MgAl2O4 spinel [Fd-3m], Nb on Mg's site; HSE06 hybrid DFT; distance from the Nb atom to its nearest neighbour, O (charge +3) 1.83 Å; displacement of the Nb atom from the lattice site (charge +3) 0.00 Å; distance from the Nb atom to its nearest neighbour, O (charge +2) 1.91 Å; displacement of the Nb atom from the lattice site (charge +2) 0.01 Å; distance from the Nb atom to its nearest neighbour, O (charge +1) 2.00 Å; displacement of the Nb atom from the lattice site (charge +1) 0.01 Å